[r2SCAN+U] LiCa3Fe12Ti16O48 (space group Fmm2) (remark: the magnetic order is undecided): net magnetic moment μ = 0.29 μ_B/atom